Simulation summary

formula  space group  case  theory  result
rhombohedral Y2Ga2Se  R-3m, #166  I substitutional on Se, 1 out of 7  hybrid DFT (HSE06)  substitution energy 2.11 eV
monoclinic TiPd2Au4  C2/m, #12  -  EAM (force field)  lowest optical phonon at the zone centre (negative if imaginary) 64.61 cm⁻¹